Ni2Ga2Ge (space group P-3m1), (01-11) surface | RPBE (remark: on (01−11), C next to Ni, H to Ga and Ni) | DFT-RPBE energy of side-by-side CH₄ dissociation products 1.63 eV
MnP-type PdGe(011) | RPBE (remark: on (011), nearest to Ge and Pd) | DFT-RPBE energy of side-by-side CH₄ dissociation products 0.76 eV